First-principles data

With GGA-PBEsol, we obtain for Au3Cu(100) (Pmmn) (slab thickness = 11.6 Å) (remark: doubtful) a DOS within ~0.2 eV of EF of 0.318 states/eV per atom.
With HSE12s, we obtain for UIrSn (P-62m) a DOS within ~0.2 eV of EF of 0.225 states/eV per atom, a spin polarization ratio near the Fermi energy of 24.65 % and a max. atomic spin moment ms of 1.986 μ_B.
With r2SCAN+rVV10, we obtain for the (10-11) surface of Ca4Au2Ge (R-3m) (4.3 Å film) a DOS within ~0.2 eV of EF of 0.941 states/eV per atom.
Calculations on IrCo2NiGa4 (R-3m) with HSEsol yield a DOS within ~0.2 eV of EF of 0.213 states/eV per atom, a spin polarization ratio near the Fermi energy of 5.22 % and a max. atomic spin moment ms of 1.513 μ_B.